{"compound": "Gd2W2O9", "space_group": "P21/c", "system": "at 600 K", "method": "r²SCAN", "lattice thermal conductivity within one 100 nm grain (a) [W/(m K)]": 1.9, "lattice thermal conductivity within one 100 nm grain (b) [W/(m K)]": 1.2, "lattice thermal conductivity within one 100 nm grain (c) [W/(m K)]": 1.8}
{"compound": "TiRu3O8", "space_group": "Immm", "method": "r²SCAN", "thermal pressure at 300 K (a) [MPa/K]": 4.2, "thermal pressure at 300 K (b) [MPa/K]": 3.5, "thermal pressure at 300 K (c) [MPa/K]": 3.0}
{"compound": "AlAgTe₂", "space_group": "Pmn2₁, #31", "method": "r²SCAN+rVV10", "highest phonon frequency [cm-1]": 373, "highest longitudinal phonon frequency at gamma [cm-1]": 373, "mean phonon frequency [cm-1]": 140, "Debye temperature of the mean phonon frequency [K]": 268, "widest phonon gap [cm-1]": 65, "zero point energy [meV/atom]": 26.0}
{"compound": "alpha-AgSbS₂", "space_group": "C2/c, #15", "system": "electrons as charge carriers", "method": "r²SCAN+SOC", "Seebeck coefficient at 600 K (doping 1e+18 per cm³) [μV/K]": -612, "Seebeck coefficient at 600 K (doping 1e+19 per cm³) [μV/K]": -414, "Seebeck coefficient at 600 K (doping 1e+20 per cm³) [μV/K]": -221, "Seebeck coefficient at 600 K (doping 1e+21 per cm³) [μV/K]": -58}
{"compound": "Ba3B6O11F2", "space_group": "P21", "system": "holes", "method": "HSE06+SOC", "remark": "The holes are so heavy that they may hop rather than move in bands, which the calculation assumes", "Seebeck coefficient at 600 K (doping 1e+18 per cm³) [μV/K]": 762, "Seebeck coefficient at 600 K (doping 1e+19 per cm³) [μV/K]": 563, "Seebeck coefficient at 600 K (doping 1e+20 per cm³) [μV/K]": 364, "Seebeck coefficient at 600 K (doping 1e+21 per cm³) [μV/K]": 157}
{"compound": "α-BeCl₂", "system": "free holes", "method": "r²SCAN+SOC", "Seebeck coefficient at 600 K (doping 1e+18 per cm³) [μV/K]": 778, "Seebeck coefficient at 600 K (doping 1e+19 per cm³) [μV/K]": 579, "Seebeck coefficient at 600 K (doping 1e+20 per cm³) [μV/K]": 381, "Seebeck coefficient at 600 K (doping 1e+21 per cm³) [μV/K]": 186}
{"compound": "Al₅Co₆Mn", "space_group": "Cmmm, #65", "method": "r²SCAN", "mean on site force constant (Mn) [N/m]": 203, "mean on site force constant (Co) [N/m]": 186, "mean on site force constant (Al) [N/m]": 178}
{"compound": "spinel Cr₂MnS₄", "space_group": "Fd3̄m, #227", "system": "temp. 300 K", "method": "r²SCAN", "cubic forces at classical thermal displacements percent of harmonic": 16, "four phonon percent of heat carrying phonons scattering": 5, "tunnelling percent of conductivity": 2}